{"compound": "Gd3O(CO3)3(OH)", "space_group": "P31c", "method": "DFT-r2SCAN", "density [g/cm³]": 5.64, "energy above competing phases [meV/atom]": 50, "cohesive energy [eV/atom]": 6.25}
{"compound": "Ca3BeCdAs2S2", "space_group": "R-3m", "method": "DFT-HSE06", "calculated least direct gap [eV]": 1.97, "calculated band gap with spin-orbit coupling [eV]": 1.18}
{"compound": "ZnIr2S4", "space_group": "C2/m", "system": "(001) surface", "method": "DFT-r2SCAN", "surface energy [J/m²]": 0.5}
{"compound": "Er3Cu3AlSi2", "space_group": "Cmc21, no. 36", "method": "DFT-r2SCAN", "volume [Å³ per atom]": 18}
{"compound": "(010) Sc7Pd39Sn8SiB surface", "space_group": "Imm2, no. 44", "method": "DFT-r2SCAN", "surface energy [J/m²]": 1.4}
{"compound": "MgIrSi", "space_group": "Pnma", "method": "DFT-r2SCAN", "density [g/cm³]": 8.81, "energy above competing phases [meV/atom]": -72, "cohesive energy [eV/atom]": 5.26, "states at Fermi level [per eV per atom]": 0.35}
{"compound": "Y2Si3O3N4", "space_group": "P21, no. 4", "method": "DFT-HSE06", "calculated least direct gap [eV]": 5.12}
{"compound": "ordered NiGa0.5Al0.5", "space_group": "Fm-3m, no. 225", "method": "DFT-r2SCAN", "volume [Å³ per atom]": 12}
{"compound": "(012) MnRhB2 surface", "space_group": "P21/c, no. 14", "method": "DFT-r2SCAN", "surface energy [J/m²]": 1.7}
{"compound": "NiPS3", "space_group": "C2/m", "method": "r2SCAN+rVV10", "density [g/cm³]": 3.33, "energy above competing phases [meV/atom]": -63, "cohesive energy [eV/atom]": 3.97}
{"compound": "K2Zr2SnO7", "space_group": "Pnma", "method": "DFT-r2SCAN", "bulk modulus [GPa]": 92}
{"compound": "Ho2ScOsB8", "space_group": "Pmc21", "method": "DFT-r2SCAN", "bulk modulus [GPa]": 208}
{"compound": "ordered ZnBe2Se0.5S2.5", "space_group": "Cm, no. 8", "system": "carriers: electrons", "method": "HSE06 with spin-orbit coupling where it matters, at 300 K", "density-of-states mass of the electrons in HSE06 [mₑ]": 0.83}
{"compound": "BaTh3RuS3", "space_group": "P4/mmm", "method": "r2SCAN+rVV10", "shear modulus [GPa]": 37, "Young's modulus [GPa]": 96}
{"compound": "ZnInGa2As3Te", "space_group": "Pmn21", "method": "DFT-HSE06", "calculated band gap [eV]": 1.0}
{"compound": "CaRh2B2", "space_group": "Fddd", "method": "r2SCAN+rVV10", "calculated band gap [eV]": 0.0}
{"compound": "Ba26LuO26N", "space_group": "Fm-3m, no. 225", "method": "r2SCAN0", "net moment [μB per atom]": 0.0}
{"compound": "Li7NbO6", "space_group": "R3, no. 146", "method": "DFT-HSE06", "calculated least direct gap [eV]": 5.61}
{"compound": "NbMoS4", "space_group": "Pmmn", "system": "(010) surface", "method": "DFT-r2SCAN", "surface energy [J/m²]": 0.1}
{"compound": "La3Al2B3O12", "space_group": "Ia-3d", "method": "DFT-HSE06", "calculated least direct gap [eV]": 3.63}
{"compound": "Co2Ni5Al", "space_group": "I4/mmm", "method": "DFT-r2SCAN", "bulk modulus [GPa]": 208}
{"compound": "Ba3SrF8", "space_group": "I4/mmm", "method": "DFT-HSE06", "calculated least direct gap [eV]": 8.83}
{"compound": "Ba2Sr2O(O2)3", "space_group": "P4/mmm, no. 123", "method": "DFT-HSE06", "calculated band gap [eV]": 3.4}
{"compound": "ordered CuGaTe1.5S0.5", "space_group": "C2, no. 5", "method": "r2SCAN+rVV10", "energy of formation [eV per atom]": -0.4}
{"compound": "AcTiO3", "space_group": "Pm-3m, no. 221", "method": "DFT-r2SCAN", "remark": "the magnetic order is undecided", "net moment [μB per atom]": 0.0}
{"compound": "(0001) Y2Mg2Si2Te surface", "space_group": "P63/mmc, no. 194", "method": "r2SCAN+rVV10", "ionization potential [eV]": 3.2}
{"compound": "KSr3N8", "space_group": "P4/mmm, no. 123", "method": "r2SCAN+rVV10", "density [g/cm³]": 3.68, "energy above competing phases [meV/atom]": 25, "cohesive energy [eV/atom]": 4.35, "states at Fermi level [per eV per atom]": 0.30}
{"compound": "ErRh3Si2", "space_group": "Cccm, no. 66", "method": "DFT-r2SCAN", "remark": "4f moments left out", "net moment [μB per atom]": 0.0}
{"compound": "Be7AlAsTe7", "space_group": "Pmm2, no. 25", "method": "r2SCAN+rVV10", "energy of formation [eV per atom]": -0.5}
{"compound": "BiFeCl4", "space_group": "C2/m, no. 12", "method": "DFT-r2SCAN", "largest atomic moment [μB]": 3.51, "magnetisation [T]": 0.00, "lead of parallel spins over the best other order [meV per magnetic atom]": -2}
{"compound": "ScGa3O6", "space_group": "R-3", "method": "DFT-HSE06", "calculated band gap [eV]": 5.2}
{"compound": "KScSeS", "space_group": "R3m, no. 160", "method": "HSE06+D3", "energy of formation [eV per atom]": -2.0}